DFT results

At the r²SCAN+rVV10, against HSE06's band edges level, Sb_{Te} in zinc-blende MgTe shows a defect donor level below the conduction band edge of 2.84 eV, an acceptor level position above E_v of 1.22 eV, a depth of the deepest CTL from the closest band edge of 1.22 eV, a peak position of the acceptor luminescence band of 1.67 eV and a classical capture barrier of 1.57 eV.

According to r²SCAN+rVV10, Sr3Zn2As2Se2 in R-3m has a formation energy from the elements of -1.50 eV per atom.